Simulation summary

r2SCAN meta-GGA run on cassiterite (SnO2), aluminum–nitrogen defect pair (Al_{Sn}–N_{O}), charge +4, C1 symmetry, atom: the defect's Al, with 4 O as neighbours (remark: the defect has a further local mode, which wasn't calculated) finished: on-site force constant along the stiffest axis (all other atoms fixed) = 35.8 eV/Å², self-force constant along the middle principal axis with the rest of the lattice frozen = 28.7 eV/Å², on-site force constant along the softest direction (all other atoms fixed) = 14.5 eV/Å²
rev-vdW-DF2 run on SiHI2 on the N(CH3)2-modified NbSi2(10-12) slab (silicon termination, initial N(CH3)2 surface density 3.9 per nm²), simulation cell of 1.53 nm² in the surface plane (remark: the surface itself rearranges; a bond is so stretched that an adsorbate may be little more than its pieces; the layer rearranges into a higher form than its reference, and a lower one may exist; an adsorbed state may be short-lived) finished: minimum bond length from adsorbed-species iodine to surface silicon = 2.59 angstrom, minimum bond length from adsorbed-species iodine to surface niobium = 3.01 angstrom, nearest-neighbour distance from adsorbate Si to surface Si = 2.38 angstrom, minimum bond length from adsorbed-species silicon to surface niobium = 2.51 angstrom, minimum bond length from adsorbed-species hydrogen to surface niobium = 2.00 angstrom, d(Si–H) in the adsorbate = 1.76 angstrom
HSE06 on r2SCAN geometries run on amorphous In-Zn oxide (In:Zn = 1:2), Zn atom (bonded to 4 O; 2.63 Å from the defect) at interstitial H (charge -1; as a hydroxyl; nearest metals Zn at 2.2 Å, In at 2.5 Å, Zn at 2.5 Å, Zn at 2.6 Å and Zn at 2.7 Å) (remark: such values missed their lab check; a learned potential made the glass; it may ionize in a larger cell; metals trap two of the electrons, and in HSE06 such forms are almost never as stable as charge +1; includes a lasting rearrangement of the glass) finished: ⁶⁷Zn quadrupolar coupling constant C_Q = 22.8 MHz
r2SCAN+rVV10 run on single silver adatom supported on monolayer SnS2 in the 1T phase (remark: this method missed its lab check on barriers; may depend on the cell and k-mesh) finished: ΔE_hop, easy direction = 0.293 eV
DFT (PBEsol) run on bare Rh(111), band of the Mo-O stretch of O bonded to Mo (one mode per cell) at the reacting site after the step MoO2Cl* → MoO2* + Cl* (earlier: MoO2Cl2 dissociates at its bond to Cl), 1.0 nm² cell (remark: such values missed their lab check in r2SCAN+rVV10; the product may have lower forms) finished: harmonic vibrational wavenumber ν̃ = 961 cm^-1
PBEsol on r2SCAN geometries run on TaC [Fm-3m], cadmium diffusion by exchange with a vacancy, on the C sublattice, in a pair with one C vacancy (remark: not checked against measurements) finished: Eb(solute–vacancy), with Eb > 0 for attraction = 0.09 eV
HSE06 + transition-state theory with a kT/h prefactor run on a Ge dangling bond (backed by two Si and one Ge) near the interface of SiO2 on relaxed Si0.25Ge0.75(001), 0.9 Å into the Si0.25Ge0.75 from interface 1, total charge 0, reaction: Ge-H + HF → Ge-F + H2 (remark: one path at one site in one model; an end point may not be fully relaxed; not checked against measurements) finished: base-10 logarithm of the zero-point-corrected forward rate in s⁻¹ at 125 °C = -8.8, base-10 logarithm of the zero-point-corrected forward rate in s⁻¹ at 400 °C = 0.3, log10(k_reverse [s⁻¹]) at 125 °C, incl. ZPE = 1.5, log10(k_reverse [s⁻¹]) at 400 °C, incl. ZPE = 6.4
PBEsol on HSE06 geometries run on alpha-quartz SiO2, zirconium–zirconium defect pair (Zr_{Si}–Zr_{Si}), charge -1, spin 1/2, about C1 symmetry, nucleus: Zr with 4 O at 1.97 to 1.99 Å, part of the defect and with the most spin (remark: a lower, rearranged state exists) finished: local spin population from Voronoi analysis = 0.393 electrons
r2SCAN ΔSCF on r2SCAN+rVV10 geometries run on (2×1)-reconstructed Si(100) surface with each dimer atom capped by one H, N atom (in C9H17N2Zr; bonded to 2 C and Zr; one of 2 alike) of the adsorbed product of the step Si-H* + ZrCp(NMe2)3 → Si-Zr(C5H5)(NMe2)2* + HNMe2, coverage 0.85 × 10¹⁴ cm⁻² (remark: its lab check passed, but had no case like this; the product may have lower forms) finished: N 1s binding energy (referenced to the vacuum level of the adsorbate-free surface, calibrated to one measured line) = 402.74 eV
RPBE on rescaled r2SCAN geometries run on ZrSi2 [Cmcm], bound F–vacancy pair, with the vacancy on the Si site,, lowest-energy Si site, F coordinated by 2 Zr and 3 Si, vacancy formation energy included, F referenced to F2 gas and Si to the pure element (remark: not checked against measurements) finished: solution energy E_sol excluding zero-point energy = -1.33 eV, solution energy E_sol with r²SCAN ZPE = -1.32 eV
PBEsol on r2SCAN geometries run on rearranged form of fluorinated wurtzite ZnO(10-10), with F, recoil ejection of O from the surface, PKA: O with 3 O–Zn bonds to the surface, depth from topmost atom: 1.73 Å, direction: outward normal, cell: 1.34 nm², temperature: 0 K (remark: not checked against measurements) finished: frozen-geometry removal energy E_rem of neutral O = 6.89 eV
DFT (PBEsol) run on P diffusion along the [1-100] symmetric tilt boundary with a (11-21) boundary plane in hcp Ru (remark: the same calculation in r2SCAN missed its lab check) finished: diffusion activation energy along [1-100], including any defect formation = 3.20 eV, diffusion activation energy along [11-2-6], including any defect formation = 3.35 eV, minimum activation energy over directions, referenced to bulk diffusion = -0.76 eV, effective boundary activation energy with segregation, Qgb + E_seg, minus the bulk activation energy (lowest-Q direction) = -1.91 eV
r2SCAN+rVV10 run on MgCl2(10-14), ligand transfer Cl* + BBr3 → Br* + BClBr2, which hands Br to a top Mg atom (originally bonded to 5 Cl), 1.56 nm² cell (remark: the saddle may be that of another motion) finished: ΔE_ZPE for the barrier measured from the adsorbed state = 0.00 eV, change in zero-point energy from the separated reactants to the transition state = 0.01 eV
r2SCAN meta-GGA run on interstitial H in non-crystalline Sn-Zn oxide of metal ratio Sn:Zn = 2:1, hydroxyl O bridging two Zn at 1.98 and 2.47 Å and one Sn at 2.04 Å, 1.65 Å between H and the next-closest O, defect in the +1 state (remark: a learned potential made the glass; this method's wavenumbers just missed their lab check) finished: harmonic O-H stretching frequency = 3000 cm^-1, r(O–H) = 1.001 angstrom, Bader net charge on hydrogen = 0.63 e
r2SCAN meta-GGA run on Ge vacancy defect near the (001) Ge/GeO2 interface, 0.9 Å into the Ge from interface 1, at a site bonded to 2 Ge + 2 O, Fermi level at the VBM of Ge, against Ge (remark: one site in one model; the defect moves or rebonds away from this site; not converged with the cell's size; not checked against measurements) finished: formation energy of the -4 charge state = 3.28 eV
r2SCAN on r2SCAN+rVV10 geometries run on hydroxylated m-HfO2(-111) slab with 2.3 singly coordinated and 2.3 bridge-bonded OH groups per nm² of surface, Br atom (bonded to Hf of the surface; accepting an H bond from O) of reacted SiBr4 (split into Br3Si (on Hf and O) and Br (on Hf)), coverage 0.76 × 10¹⁴ cm⁻² (remark: other products may be lower) finished: atoms-in-molecules (AIM) charge on Br in the ground state = -0.69 e, net Bader charge of the core-ionized bromine atom, core-hole charge included = 0.07 e, adsorbate's uptake of Bader electrons in response to core ionisation (overstates the charge transfer) = 0.20